First-principles data

Zn2AuInO4 (R3m, rhombohedral), temperature: 300, doping: 20 by scattering in proportion to the density of states in r2SCAN with spin-orbit coupling -> n-type Seebeck coefficient S (n = 10²⁰ cm⁻³, T = 300 K, scattering rate ∝ DOS) -22 uV/K, Seebeck coefficient at room temperature and a hole concentration of 10²⁰ cm⁻³ (scattering rate proportional to the DOS) 67 uV/K
HfTi2 (21-31) surface (P6/mmm, hexagonal) by r2SCAN -> workfunction 3.43 eV
Ti2RuO6 (P42/mnm, tetragonal) by a test of r2SCAN+U's magnetic order (no splitting calculated) (remark: not an altermagnet) -> average altermagnetic splitting ⟨ΔE⟩ from HSE06 0.000 eV
CaC2As2 (P-1, triclinic) by r2SCAN -> formation energy per atom -0.48 eV/atom
Mg9Sb4As2 (C2/m, monoclinic) by HSE06+D3 -> bulk modulus calculated with the HSE06 hybrid functional 53 GPa, shear modulus calculated with the HSE06 hybrid functional 21 GPa, elastic modulus E at the HSE06 level 57 GPa, K/G 2.49, G_min 7.3 GPa
Zr2GeO6 (P-1, triclinic) by r2SCAN -> V/N 10.9 Å³/atom
HfMnZn2 (Fm-3m) by r2SCAN -> site magnetic moment (max.) 3.73 μ_B, Js 0.61 T, abs(P(EF)) 28 %, energy gain of the FM state over the most stable alternative spin configuration 11 meV per magnetic atom
FeBSe3 (P-3m1) by r2SCAN+rVV10 (remark: the magnetic order is undecided) -> net magnetic moment μ 0.17 μB/atom